DFT results

[PBEsol on rescaled r2SCAN geometries] TiSi (Pnma), Ar trapped at a vacancy of Ti, Ar next to 7 Si and 4 Ti, including the vacancy's formation, Ar taken from Ar gas, removed Ti referred to the pure element (remark: not checked against measurements): dissolution energy neglecting zero-point vibrations = 8.82 eV, E_sol incl. r2SCAN ZPE = 8.86 eV
[HSE06-D3(BJ)//r2SCAN+rVV10] unpassivated GaP(110) surface, etch step (*P)2(*PH)GaCl → the surface without it + GaCl(g) (GaCl leaving; once the site has reacted with 1 HCl), 1.25 nm² supercell (remark: not checked against measurements; a spin crossing wasn't calculated; it's only for a move to another site; the saddle may be that of another motion): Ea,overall (largest rise from any state to a later one, incl. desorption) = 3.47 eV
[r²SCAN] hexagonal TiB2 (P6/mmm), Ir solute, element-rich limits at μi = μi(pure element) or where a vacancy formation energy reaches zero, other compounds neglected (remark: this method missed its lab check; may not be converged with the cell's size; this route is in doubt): activation energy for Ti-vacancy-mediated diffusion at equilibrium under Ti-rich conditions, referenced to the most stable site = 10.59 eV, activation energy for Ti-vacancy-mediated diffusion at equilibrium under B-rich conditions, referenced to the most stable site = 6.51 eV
[PBEsol on HSE06 geometries] monoclinic HfO2 (P21/c), La on Hf's site next to Zr on Hf's site, charge +1, spin 1, about C1 symmetry, nucleus: Hf with 7 O at 2.00 to 2.30 Å, 3.98 Å from the atom with the most spin (remark: the isotropic part lacks core polarization): isotropic hyperfine coupling constant of ¹⁷⁷Hf = -7.64 MHz, ¹⁷⁷Hf dipolar HFC A_dip (A∥ = A_iso + 2A_dip) = 0.68 MHz
[LAK on r2SCAN geometries] amorphous In-Ga-Zn oxide (In:Ga:Zn = 5:1:6), O atom (neighbours Zn at 1.96 Å (which has 4 O), Zn at 1.96 Å (4 O), Zn at 1.98 Å (3 O), In at 2.16 Å (6 O); 3.08 Å from the defect) at an O vacancy with one H 4.0 Å away (charge 0; as H on metal; the missing O was bonded to 4 Zn; the metals nearest to the vacant site are Zn at 1.7 Å, Zn at 1.9 Å, Zn at 2.0 Å, In at 2.5 Å and Zn at 3.2 Å) (remark: not checked against measurements; a learned potential made the glass; it may ionize in a larger cell; this form is never the stable one in HSE06): contact hyperfine parameter for O-17 = -37.7 MHz, smallest-magnitude ¹⁷O A-tensor principal component = -30.3 MHz, principal ¹⁷O hyperfine coupling constant of intermediate magnitude = -30.4 MHz, ¹⁷O hyperfine coupling Azz (largest-magnitude principal value) = -52.5 MHz
[PBEsol on r2SCAN geometries] Ru2Al3 (I4/mmm), Mn migration by the vacancy mechanism, on Al's site, paired with a vacancy of Al (remark: not checked against measurements; an upper bound; activation energies built on it missed their lab check): in-plane migration barrier, (001) plane = 0.80 eV, upper limit on the migration energy for diffusion in all three dimensions = 3.29 eV, highest transition-state energy among the impurity hops, referenced to the ground-state impurity–vacancy complex = 0.61 eV
[HSE] an As vacancy near the interface of Al2O3 on In0.5Ga0.5As(110), 9.1 Å into the In0.5Ga0.5As from interface 2, the lower (110) face of In0.5Ga0.5As against Al2O3, at a site bonded to 2 Ga + 2 In (remark: one site in one model; this method missed its lab check): U_eff (q = +2) = -0.60 eV, U_eff (q = +1) = 1.35 eV, U_eff (q = 0) = -0.31 eV, U_eff (q = -1) = 0.70 eV
[optB88-vdW//rev-vdW-DF2] decomposition of AlH(CH3)2* to Al(CH3)2* + H* over aluminum-terminated Al3Ta(110) with preadsorbed iodine (5.7 atoms/nm²), supercell area of 1.4 nm² (remark: this method puts whole depositions too far uphill; an adsorbed state may be short-lived): energy of reaction with all species adsorbed separately = -0.43 eV
[PBEsol ΔSCF on r2SCAN+rVV10 geometries] bare Ge(100) slab with p(2×2) dimer buckling, C atom (bonded to 2 H, C and Al; one of 3 alike) of intact adsorbed AlEt3, adsorbate coverage of 0.78 per nm² (remark: not checked against measurements; at best metastable, as a reacted form is lower): C 1s binding energy shift relative to C bonded to 2 H, C and Al in gas-phase triethylaluminum = -1.69 eV
[r2SCAN molecular dynamics] WSe2, W primary knock-on atom (PKA), 2H phase, Se coordination 6, 150 atoms, 0 K, r2SCAN+rVV10 a and c, recoil ~3° from the direction opposite one bond, 42° from the nearest bond, polar angle 47° from c, impact parameter 1.4 Å relative to the Se atom 3.9 Å ahead, one trajectory, recoil energy 24.8 eV: PKA displacement at t = 96.32 fs = 2.65 Å, PKA displacement at t = 143.34 fs = 3.03 Å, PKA displacement at t = 210.89 fs = 3.33 Å, PKA displacement at t = 320.12 fs = 3.50 Å, PKA displacement at t = 473.75 fs = 3.45 Å, PKA displacement at t = 706.25 fs = 3.14 Å
[RPBE ΔSCF on r2SCAN+rVV10 geometries] uncovered (0001) face of ruthenium, Cl atom (bonded to Nb, and to Ru of the surface; one of 2 alike) of intact adsorbed NbCl5, adsorbate coverage of 0.99 per nm² (remark: not checked against measurements): ΔEB(Cl 2p3/2) + Φ(adsorbate-free surface), relative to the average over 5 Cl bonded to Nb in gaseous NbCl5 = -2.03 eV
[r²SCAN] cubic ZnTe (F-43m), under [111] uniaxial tensile stress: energy relative to the unstrained structure at 1% tensile strain = 0.8 meV/atom, energy relative to the unstrained structure at 2.5% tensile strain = 4.7 meV/atom, energy relative to the unstrained structure at 5% tensile strain = 18.0 meV/atom, energy relative to the unstrained structure at 7.5% tensile strain = 39.0 meV/atom, energy relative to the unstrained structure at 10% tensile strain = 66.4 meV/atom, energy relative to the unstrained structure at 12.5% tensile strain = 98.2 meV/atom